Calculated properties

crystal  space group  theory  result
LaYAs2  No. 123  r²SCAN+rVV10  ⟨V_Bader⟩(La) 21.7 Å³; ⟨V_Bader⟩(Y) 16.7 Å³; ⟨V_Bader⟩(As) 34.9 Å³
Sr2CoSbO6  No. 139  r²SCAN+U  ⟨V_Bader⟩(Sr) 15.9 Å³; ⟨V_Bader⟩(Co) 7.3 Å³; ⟨V_Bader⟩(Sb) 8.4 Å³; ⟨V_Bader⟩(O) 12.7 Å³
Ca2Y3Sn4  P21/c  r2SCAN meta-GGA  ⟨V_Bader⟩(Ca) 16.4 Å³; ⟨V_Bader⟩(Y) 18.4 Å³; ⟨V_Bader⟩(Sn) 44.3 Å³
Y3MnIn3Ge2  No. 189  r2SCAN meta-GGA  ⟨V_Bader⟩(Y) 17.0 Å³; ⟨V_Bader⟩(Mn) 17.9 Å³; ⟨V_Bader⟩(In) 25.1 Å³; ⟨V_Bader⟩(Ge) 28.5 Å³
LaPd4Au2  No. 139  r2SCAN meta-GGA  ⟨V_Bader⟩(La) 19.9 Å³; ⟨V_Bader⟩(Pd) 17.6 Å³; ⟨V_Bader⟩(Au) 18.7 Å³
NaVO(PO4)  Pnma  r²SCAN+U  ⟨V_Bader⟩(Na) 7.5 Å³; ⟨V_Bader⟩(V) 7.2 Å³; ⟨V_Bader⟩(P) 2.8 Å³; ⟨V_Bader⟩(O) 14.7 Å³
Sr2NiPd4As3  No. 115  r2SCAN meta-GGA  ⟨V_Bader⟩(Sr) 17.9 Å³; ⟨V_Bader⟩(Ni) 14.9 Å³; ⟨V_Bader⟩(Pd) 20.0 Å³; ⟨V_Bader⟩(As) 20.8 Å³
HfMnNi6  No. 194  r2SCAN meta-GGA  ⟨V_Bader⟩(Hf) 11.9 Å³; ⟨V_Bader⟩(Mn) 10.4 Å³; ⟨V_Bader⟩(Ni) 12.2 Å³
Ag3RuO4  No. 91  r2SCAN meta-GGA  ⟨V_Bader⟩(Ag) 17.7 Å³; ⟨V_Bader⟩(Ru) 9.9 Å³; ⟨V_Bader⟩(O) 11.0 Å³
Sc3Rh2Ga  P4/mmm  r2SCAN meta-GGA  ⟨V_Bader⟩(Sc) 10.7 Å³; ⟨V_Bader⟩(Rh) 24.0 Å³; ⟨V_Bader⟩(Ga) 23.6 Å³
BaAs2O6  No. 162  r2SCAN meta-GGA  ⟨V_Bader⟩(Ba) 25.7 Å³; ⟨V_Bader⟩(As) 6.0 Å³; ⟨V_Bader⟩(O) 14.0 Å³
Sc2TeO6  No. 136  r2SCAN meta-GGA  ⟨V_Bader⟩(Sc) 8.4 Å³; ⟨V_Bader⟩(Te) 8.4 Å³; ⟨V_Bader⟩(O) 13.5 Å³
C7H7N5O3  No. 2  r²SCAN+rVV10  ⟨V_Bader⟩(C) 6.1 Å³; ⟨V_Bader⟩(H) 3.5 Å³; ⟨V_Bader⟩(O) 16.3 Å³; ⟨V_Bader⟩(N) 13.1 Å³
Ti5Co  Cmcm  r2SCAN meta-GGA  ⟨V_Bader⟩(Ti) 14.7 Å³; ⟨V_Bader⟩(Co) 21.9 Å³
Rb2Pm2NpS6  C2/m  r²SCAN+rVV10  ⟨V_Bader⟩(Rb) 28.8 Å³; ⟨V_Bader⟩(Pm) 18.6 Å³; ⟨V_Bader⟩(Np) 19.2 Å³; ⟨V_Bader⟩(S) 34.4 Å³
CrCl2  P21/c  r²SCAN+U  ⟨V_Bader⟩(Cr) 12.2 Å³; ⟨V_Bader⟩(Cl) 29.0 Å³
Y2Pt5Cu2Ga  No. 127  r2SCAN meta-GGA  ⟨V_Bader⟩(Y) 13.6 Å³; ⟨V_Bader⟩(Pt) 20.6 Å³; ⟨V_Bader⟩(Cu) 11.0 Å³; ⟨V_Bader⟩(Ga) 13.4 Å³
Ca2(O2)F5  No. 65  r2SCAN meta-GGA  ⟨V_Bader⟩(Ca) 11.9 Å³; ⟨V_Bader⟩(O) 12.4 Å³; ⟨V_Bader⟩(F) 17.3 Å³
Zr2Ni2Cu2GaAl  No. 115  r2SCAN meta-GGA  ⟨V_Bader⟩(Zr) 13.2 Å³; ⟨V_Bader⟩(Ni) 16.4 Å³; ⟨V_Bader⟩(Cu) 15.2 Å³; ⟨V_Bader⟩(Ga) 15.4 Å³; ⟨V_Bader⟩(Al) 10.1 Å³
Sc6Mg2N  No. 225  r2SCAN meta-GGA  ⟨V_Bader⟩(Sc) 18.3 Å³; ⟨V_Bader⟩(Mg) 20.9 Å³; ⟨V_Bader⟩(N) 16.0 Å³
SbP4O12  No. 15  r2SCAN meta-GGA  ⟨V_Bader⟩(Sb) 11.6 Å³; ⟨V_Bader⟩(P) 2.8 Å³; ⟨V_Bader⟩(O) 15.3 Å³
MgPt6Zn8  No. 148  r2SCAN meta-GGA  ⟨V_Bader⟩(Mg) 5.4 Å³; ⟨V_Bader⟩(Pt) 22.2 Å³; ⟨V_Bader⟩(Zn) 13.1 Å³
Zr2Rh4Ir2B  No. 139  r2SCAN meta-GGA  ⟨V_Bader⟩(Zr) 11.9 Å³; ⟨V_Bader⟩(Rh) 15.9 Å³; ⟨V_Bader⟩(Ir) 18.4 Å³; ⟨V_Bader⟩(B) 5.5 Å³
La4PtAg3  Pmm2  r2SCAN meta-GGA  ⟨V_Bader⟩(La) 25.3 Å³; ⟨V_Bader⟩(Pt) 31.6 Å³; ⟨V_Bader⟩(Ag) 30.2 Å³